Computed values

LiBSe2 (space group P3m1), +3% biaxial strain in the (0001) plane, other dimensions held by MACE-MPA-0 (machine-learned potential) => energy relative to the unstrained cell 9.817 meV/atom, mean in-plane stress, positive in tension 2.678 GPa